Compound; Functional; Remark; Reaction energy relative to isolated adsorbed species, without coadsorbate interactions [eV]
reaction Ru(EtCp)2* → Ru(EtCp)* + (EtCp)* on Ru(10-11); RPBE//rev-vdW-DF2; this method puts whole depositions too far uphill; -2.27